sigma-nickel pyrophosphate in P2$_1$/c, #14 | r²SCAN+U | mean Bader effective charge Q$_B$ of Ni 1.44 e | mean Bader effective charge Q$_B$ of P 3.91 e | mean Bader effective charge Q$_B$ of O -1.53 e
MnO$_8$Se$_2$Sr in R-3, #148 | r²SCAN+U | average QTAIM atomic volume of Sr 17.7 Å^3 | average QTAIM atomic volume of Mn 10.0 Å^3 | average QTAIM atomic volume of Se 8.1 Å^3 | average QTAIM atomic volume of O 14.4 Å^3